Simulation summary

[GW (G₀W₀@PBEsol)] Ba₂TeSe in P4/mmm, 1 + 1 superlattice: calculated energy gap = 2.64 eV